{"formula": "AuAl8", "sg": "I4/mmm", "xc": "MGGAC", "near-Fermi-level density of states (DOS, window half-width ≈ 0.2 eV) [states/eV per atom]": 0.307}
{"formula": "(110)-oriented Sc4Zr5 surface", "sg": "I4/mmm, no. 139", "case": "6.7 Å thick film", "xc": "HISS", "near-Fermi-level density of states (DOS, window half-width ≈ 0.2 eV) [states/eV per atom]": 1.373}